Simulation summary

MS2 run on Mo3WS4Se4, nanosheet (remark: doubtful) finished: valence band maximum below the vacuum level = 5.35 eV
DFT-PBEsol run on Na2Ba2H3F3 [P-4m2], at 3 GPa finished: relative change in volume ΔV/V_0 = -5.886 %
DFT-PBE run on FeB-type TiB, +6.75% shear strain between [100] and [001] finished: mean nearest-neighbour (NN) spacing = 2.071 Å, shortest B–neighbor distance in the first coordination shell = 1.806 Å, longest B–neighbour distance in the first coordination sphere = 1.813 Å
hybrid DFT (HSE06) run on ZrSSe, sheet, on the lattice of TiSSe finished: calculated E_gap = 0.00 eV
DFT-PBEsol run on MgZnGe2O6 [R3], +2% biaxial strain in the (0001) plane, other dimensions held finished: mean nearest-neighbour (NN) spacing = 1.929 Å, shortest Zn–neighbor distance in the first coordination shell = 2.010 Å, longest Zn–neighbour distance in the first coordination sphere = 2.010 Å
DFT-PBEsol run on Ti2WNiSi4 [Pm] finished: unit-cell edge length a = 4.841 Å, b-axis length = 3.697 Å, lattice parameter c = 6.179 Å, D_calc = 6.847 g/cm3, mean nearest-neighbour (NN) spacing = 2.377 Å, lattice parameter β (conventional cell) = 98.91 °
DFT-PBEsol run on GeSi7 [I-42m] finished: calculated lowest direct bandgap = 0.559 eV
DFT-PBEsol run on InN finished: softest optical mode frequency at q = 0 (negative if unstable) = 83.85 cm^-1